## cubic AlV₃ [Pm3̄n, no. 223]
HSE06 results
density of states within about 0.4 eV of the Fermi energy: 0.715 states/eV per atom
spin polarization ratio near the Fermi energy: -46.42 %
largest local spin magnetic moment μ_spin: 0.566 μB

## tetragonal Sn₂Mn [I4/mcm, no. 140]
r2SCAN results
density of states within about 0.4 eV of the Fermi energy: 0.505 states/eV per atom
spin polarization ratio near the Fermi energy: -20.64 %
largest local spin magnetic moment μ_spin: 2.898 μB
experimental value: ordered moment 2.33 μB (for Mn)

## tetragonal ZnCo₂Zr₃ [P4/mmm, no. 123], neutral Zn vacancy (VZn), 24-atom cell
HSE06 results
remark: doubtful: the cells may be in different spin or electronic states, so their differences needn't come from the stated change
density of states within about 0.4 eV of the Fermi energy: 0.519 states/eV per atom
net spin magnetization integrated over the cell: 7.414 μB

## trigonal In₃PAs₂ [P3̄m1, no. 164], neutral P vacancy (VP), 24-atom cell
rMS-RPBEl results
density of states within about 0.4 eV of the Fermi energy: 0.378 states/eV per atom

## Mo2C [P-31m], N substituting for C (site 1 of 2), 1 in 9
BEEF-vdW results
density of states within about 0.4 eV of the Fermi energy: 0.690 states/eV per atom

## orthorhombic Pt₃Mg [Cmmm, no. 65], neutral Mg antisite on the Pt site (MgPt) (next to 4 Mg and 8 Pt), 32-atom cell
optB88-vdW results
density of states within about 0.4 eV of the Fermi energy: 0.590 states/eV per atom

## orthorhombic BiTh [Imma, no. 74]
r2SCAN results
density of states within about 0.4 eV of the Fermi energy: 0.927 states/eV per atom

## orthorhombic Sn₄Ga₃MgSr₂ [C222, no. 21], Sb atom occupying a Sn lattice site (SbSn) (site 1 of 3), 1 in 12
PBEsol results
density of states within about 0.4 eV of the Fermi energy: 0.363 states/eV per atom

## orthorhombic RuIr₃ [Fmmm, no. 69]
r2SCAN results
density of states within about 0.4 eV of the Fermi energy: 0.895 states/eV per atom

## Ca2CuFeO3Se [P4/nmm]
PBEsol results
density of states within about 0.4 eV of the Fermi energy: 0.372 states/eV per atom
spin polarization ratio near the Fermi energy: -60.65 %
G_VRH: 45.89 GPa
E_Hill: 118.5 GPa
stiffness matrix element C11: 152.1 GPa
stiffness matrix element C12: 83.10 GPa

## Hf4NbC2N3 [Cm], H substituting for C (site 1 of 2), 1 in 6
BEEF-vdW results
density of states within about 0.4 eV of the Fermi energy: 0.309 states/eV per atom

## monoclinic VCoS₃ [P2₁/m, no. 11]
r2SCAN results
density of states within about 0.4 eV of the Fermi energy: 0.451 states/eV per atom

## orthorhombic ZnPtSc [Cmcm, no. 63]
r²SCAN+D3(BJ)-ATM results
density of states within about 0.4 eV of the Fermi energy: 0.455 states/eV per atom

## Zr4NbC5 [I4/mmm], W substituting for Zr (site 2 of 2), 25% W
r²SCAN+rVV10 results
density of states within about 0.4 eV of the Fermi energy: 0.307 states/eV per atom

## trigonal Al₃Ru₆NbTi₂ [P3̄m1, no. 164]
HSEsol results
density of states within about 0.4 eV of the Fermi energy: 0.541 states/eV per atom

## trigonal Pd₉Ca₂Sb₄ [P3̄m1, no. 164]
r2SCAN results
density of states within about 0.4 eV of the Fermi energy: 0.460 states/eV per atom

## tetragonal IrFe₃Ti₄ [P4/mmm, no. 123]
PBEsol results
density of states within about 0.4 eV of the Fermi energy: 0.736 states/eV per atom
spin polarization ratio near the Fermi energy: 22.44 %
largest local spin magnetic moment μ_spin: 0.423 μB

## V3Pd5 [Cmmm], Nb substituting for V (next to 8 Pd and 4 V), 1 in 12
PBEsol results
density of states within about 0.4 eV of the Fermi energy: 1.086 states/eV per atom

## monoclinic Ge₂Si₂C [Cm, no. 8], neutral Ge vacancy (VGe) (next to 1 C), 50-atom cell
AM05 results
density of states within about 0.4 eV of the Fermi energy: 0.154 states/eV per atom

## Y8GaSb3Te4 [R-3m]
HSEsol results
density of states within about 0.4 eV of the Fermi energy: 0.238 states/eV per atom

## monoclinic PtLaSi₂ [C2/c, no. 15], Ga atom occupying a Si lattice site (GaSi) (3-fold site), 1 in 16
HISS results
density of states within about 0.4 eV of the Fermi energy: 0.294 states/eV per atom

## tetragonal Al₂Nb₂Ti [P4/mbm, no. 127]
LDA results
density of states within about 0.4 eV of the Fermi energy: 0.795 states/eV per atom

## cubic Cr₂₃C₆ [Fm3̄m, no. 225], N atom occupying a C lattice site (NC), 1 in 6
SCAN results
density of states within about 0.4 eV of the Fermi energy: 0.795 states/eV per atom

## tetragonal La₈Si₅As [I4̄, no. 82]
HSE06 results
density of states within about 0.4 eV of the Fermi energy: 0.541 states/eV per atom